{"compound": "gallium nitride", "space_group": "P6_3mc, #186", "system": "intrinsic I2 fault on the (0001) plane, repeated every 52 Å", "method": "TASK on r2SCAN geometries", "remark": "not checked against measurements", "calculated band gap narrowing [eV]": 0.089, "valence band edge relative to the perfect crystal's [eV]": 0.046, "conduction band edge relative to the perfect crystal's [eV]": -0.043}
{"compound": "silicon", "space_group": "Fd-3m, #227", "system": "(111) coherent twin boundary, under 3% compressive strain along the plane's normal, counting the work against that constant stress, repeated every 34 Å", "method": "r²SCAN", "remark": "not checked against measurements; a shift away from the gap comes only from the repetition", "calculated band gap narrowing [eV]": -0.005, "valence band edge relative to the perfect crystal's [eV]": -0.007, "conduction band edge relative to the perfect crystal's [eV]": -0.003}
{"compound": "SiC", "space_group": "P63mc", "system": "double Shockley stacking fault (5,1) on (0001), 6H polytype, Zhdanov numbers counted towards the Si face, repeated every 45 Å", "method": "r²SCAN", "remark": "not checked against measurements; a shift away from the gap comes only from the repetition", "calculated band gap narrowing [eV]": 0.345, "valence band edge relative to the perfect crystal's [eV]": -0.006, "conduction band edge relative to the perfect crystal's [eV]": -0.351}
{"compound": "cadmium sulphide", "space_group": "P6_3mc, #186", "system": "IDB* inversion domain boundary on (10-10), under 2% tensile biaxial strain in the plane, repeated every 28 Å", "method": "HSE06 on r2SCAN geometries", "remark": "not checked against measurements; a shift away from the gap comes only from the repetition", "calculated band gap narrowing [eV]": -0.022, "valence band edge relative to the perfect crystal's [eV]": 0.001, "conduction band edge relative to the perfect crystal's [eV]": 0.023}
{"compound": "Ge", "space_group": "Fd-3m", "system": "extrinsic stacking fault on (111), repeated every 52 Å", "method": "TASK on r2SCAN geometries", "remark": "not checked against measurements", "calculated band gap narrowing [eV]": 0.086, "valence band edge relative to the perfect crystal's [eV]": 0.033, "conduction band edge relative to the perfect crystal's [eV]": -0.053}
{"compound": "indium nitride", "space_group": "P6_3mc, #186", "system": "(0001) extrinsic stacking fault, repeated every 54 Å", "method": "r²SCAN", "remark": "not checked against measurements", "calculated band gap narrowing [eV]": 0.080, "valence band edge relative to the perfect crystal's [eV]": 0.064, "conduction band edge relative to the perfect crystal's [eV]": -0.016}
{"compound": "aluminum antimonide", "space_group": "F-43m, #216", "system": "antiphase boundary with (110) as its boundary plane, after sliding sideways from the ideal structure, under 3% tensile strain along the plane's normal, counting the work against that constant stress, repeated every 32 Å", "method": "r²SCAN", "remark": "not checked against measurements", "calculated band gap narrowing [eV]": 0.290, "valence band edge relative to the perfect crystal's [eV]": 0.139, "conduction band edge relative to the perfect crystal's [eV]": -0.151}
{"compound": "carbon", "space_group": "Fd-3m, #227", "system": "(111) intrinsic stacking fault, repeated every 47 Å", "method": "HSE06 on r2SCAN geometries", "remark": "a shift away from the gap comes only from the repetition", "calculated band gap narrowing [eV]": 0.011, "valence band edge relative to the perfect crystal's [eV]": 0.046, "conduction band edge relative to the perfect crystal's [eV]": 0.035}
{"compound": "zinc telluride", "space_group": "F-43m, #216", "system": "(111) intrinsic stacking fault, under 2% tensile biaxial strain in the plane, repeated every 49 Å", "method": "TASK on r2SCAN geometries", "remark": "not checked against measurements; a shift away from the gap comes only from the repetition", "calculated band gap narrowing [eV]": -0.016, "valence band edge relative to the perfect crystal's [eV]": -0.007, "conduction band edge relative to the perfect crystal's [eV]": 0.009}
{"compound": "gallium phosphide", "space_group": "F-43m, #216", "system": "antiphase boundary with (110) as its boundary plane, after sliding sideways from the ideal structure, under 3% tensile strain along the plane's normal, counting the work against that constant stress, repeated every 30 Å", "method": "r²SCAN", "remark": "not checked against measurements", "calculated band gap narrowing [eV]": 0.446, "valence band edge relative to the perfect crystal's [eV]": 0.285, "conduction band edge relative to the perfect crystal's [eV]": -0.161}
{"compound": "MgO", "space_group": "Fm-3m", "system": "coherent twin boundary through the cations on (111), repeated every 30 Å", "method": "r²SCAN", "remark": "not checked against measurements", "calculated band gap narrowing [eV]": 0.505, "valence band edge relative to the perfect crystal's [eV]": 0.014, "conduction band edge relative to the perfect crystal's [eV]": -0.492}
{"compound": "gallium arsenide", "space_group": "F-43m, #216", "system": "(111) intrinsic stacking fault, under 3% compressive strain along the plane's normal, counting the work against that constant stress, repeated every 44 Å", "method": "HSE06 on r2SCAN geometries", "remark": "not checked against measurements; a shift away from the gap comes only from the repetition", "calculated band gap narrowing [eV]": 0.116, "valence band edge relative to the perfect crystal's [eV]": -0.010, "conduction band edge relative to the perfect crystal's [eV]": -0.126}
{"compound": "indium phosphide", "space_group": "F-43m, #216", "system": "(111) intrinsic stacking fault, under 3% tensile strain along the plane's normal, counting the work against that constant stress, repeated every 49 Å", "method": "r²SCAN", "remark": "not checked against measurements; a shift away from the gap comes only from the repetition", "calculated band gap narrowing [eV]": -0.003, "valence band edge relative to the perfect crystal's [eV]": 0.007, "conduction band edge relative to the perfect crystal's [eV]": 0.010}
{"compound": "aluminum nitride", "space_group": "P6_3mc, #186", "system": "Holt-type inversion boundary lying in the (10-10) plane, after sliding sideways from the ideal structure, repeated every 30 Å", "method": "TASK on r2SCAN geometries", "remark": "not checked against measurements", "calculated band gap narrowing [eV]": 4.070, "valence band edge relative to the perfect crystal's [eV]": 2.979, "conduction band edge relative to the perfect crystal's [eV]": -1.091}
{"compound": "aluminum arsenide", "space_group": "F-43m, #216", "system": "(111) intrinsic stacking fault, under 2% compressive biaxial strain in the plane, repeated every 46 Å", "method": "HSE06 on r2SCAN geometries", "remark": "not checked against measurements; a shift away from the gap comes only from the repetition", "calculated band gap narrowing [eV]": -0.015, "valence band edge relative to the perfect crystal's [eV]": 0.026, "conduction band edge relative to the perfect crystal's [eV]": 0.040}
{"compound": "CdSe", "space_group": "F-43m", "system": "inclusion of four hexagonally stacked layers on (111), both faces together, repeated every 57 Å", "method": "HSE06 on r2SCAN geometries", "remark": "not checked against measurements; a shift away from the gap comes only from the repetition", "calculated band gap narrowing [eV]": 0.000, "valence band edge relative to the perfect crystal's [eV]": 0.012, "conduction band edge relative to the perfect crystal's [eV]": 0.012}
{"compound": "CdTe", "space_group": "F-43m", "system": "coherent twin boundary on (111), a rotation twin, under 2% tensile biaxial strain in the plane, repeated every 34 Å", "method": "HSE06 on r2SCAN geometries", "remark": "not checked against measurements; a shift away from the gap comes only from the repetition", "calculated band gap narrowing [eV]": -0.011, "valence band edge relative to the perfect crystal's [eV]": -0.005, "conduction band edge relative to the perfect crystal's [eV]": 0.006}
{"compound": "boron arsenide", "space_group": "F-43m, #216", "system": "twinned slab bounded by two (111) twin boundaries three interplanar spacings apart, both faces together, repeated every 50 Å", "method": "HSE06 on r2SCAN geometries", "remark": "not checked against measurements; a shift away from the gap comes only from the repetition", "calculated band gap narrowing [eV]": -0.008, "valence band edge relative to the perfect crystal's [eV]": 0.035, "conduction band edge relative to the perfect crystal's [eV]": 0.043}
{"compound": "beryllium telluride", "space_group": "F-43m, #216", "system": "(111) lamella of four hexagonal-stacked layers, both faces together, repeated every 52 Å", "method": "r²SCAN", "remark": "not checked against measurements; a shift away from the gap comes only from the repetition", "calculated band gap narrowing [eV]": 0.001, "valence band edge relative to the perfect crystal's [eV]": 0.042, "conduction band edge relative to the perfect crystal's [eV]": 0.040}
{"compound": "boron phosphide", "space_group": "F-43m, #216", "system": "(111) intrinsic stacking fault, repeated every 45 Å", "method": "HSE06 on r2SCAN geometries", "remark": "a shift away from the gap comes only from the repetition", "calculated band gap narrowing [eV]": 0.025, "valence band edge relative to the perfect crystal's [eV]": 0.065, "conduction band edge relative to the perfect crystal's [eV]": 0.040}
{"compound": "BeO", "space_group": "P63mc", "system": "inversion domain boundary of the type IDB* on (10-10), repeated every 30 Å", "method": "HSE06 on r2SCAN geometries", "remark": "not checked against measurements", "calculated band gap narrowing [eV]": 0.052, "valence band edge relative to the perfect crystal's [eV]": 0.047, "conduction band edge relative to the perfect crystal's [eV]": -0.005, "calculated band gap without the fault [eV]": 9.564}
{"compound": "boron nitride", "space_group": "P6_3mc, #186", "system": "intrinsic I2 fault on the (0001) plane, repeated every 50 Å", "method": "TASK on r2SCAN geometries", "remark": "not checked against measurements", "calculated band gap narrowing [eV]": 0.029, "valence band edge relative to the perfect crystal's [eV]": 0.003, "conduction band edge relative to the perfect crystal's [eV]": -0.026}
{"compound": "zinc oxide", "space_group": "P6_3mc, #186", "system": "IDB* inversion domain boundary on (10-10), under 2% compressive biaxial strain in the plane, repeated every 32 Å", "method": "HSE06 on r2SCAN geometries", "remark": "not checked against measurements; a shift away from the gap comes only from the repetition", "calculated band gap narrowing [eV]": 0.010, "valence band edge relative to the perfect crystal's [eV]": 0.019, "conduction band edge relative to the perfect crystal's [eV]": 0.009}
{"compound": "GaSb", "space_group": "F-43m", "system": "coherent twin boundary on (111), a rotation twin, under 2% compressive biaxial strain in the plane, repeated every 36 Å", "method": "r²SCAN", "remark": "not checked against measurements; a shift away from the gap comes only from the repetition", "calculated band gap narrowing [eV]": 0.003, "valence band edge relative to the perfect crystal's [eV]": 0.013, "conduction band edge relative to the perfect crystal's [eV]": 0.010}